Simulation summary

- aqueous conversion of [RuOF4(OH)]⁻ (octahedral, singlet) to [RuOF4(OH)]⁻ (octahedral, triplet): LC-ωPBE-D3(BJ)/SMD//B3LYP-D4 with no outer waters (remark: not checked against measurements) standard Gibbs free energy change at 25 °C 3.4 kJ/mol
- aqueous conversion of [ReO3Cl(OH)(H2O)]⁻ (distorted octahedral, singlet) to [ReO3Cl(OH)]⁻ (trigonal bipyramidal, singlet), water gained or lost referenced to the liquid: LC-ωPBE-D3(BJ)/SMD//B3LYP-D4 with no outer waters (remark: not checked against measurements) standard Gibbs free energy change at 25 °C -21.8 kJ/mol